DFT results

tetragonal Al2 Se4 Te1 (#87) by r2SCAN+rVV10 and r2SCAN => strongest infrared line 341 cm-1, strongest infrared line's intensity 1306 km/mol, total infrared intensity 3089 km/mol, highest polar longitudinal frequency 402 cm-1
Sn2O3 (R-3) by r2SCAN+rVV10 and r2SCAN => mean longitudinal polar phonon 65 meV
cubic Au1 In1 Ti1 (#216), evaluated at temperature T = 600 K by r2SCAN => lattice thermal conductivity 6.1 W/(m K), isotopically pure lattice thermal conductivity 6.1 W/(m K), lattice thermal conductivity in 100 nm grains 3.3 W/(m K), lattice thermal diffusivity 3.1 mm²/s, isochoric heat capacity 1.97 MJ/(m³ K), heat capacity weighted anharmonic linewidth percent of frequency 1.8
Ag2SnSiTe4 (Fmm2) by HSE06 + spin-orbit coupling => undoped conductivity over relaxation time (600 K) 0.0058 ×10¹⁸ per Ω m s, undoped conductivity over relaxation time (900 K) 0.10 ×10¹⁸ per Ω m s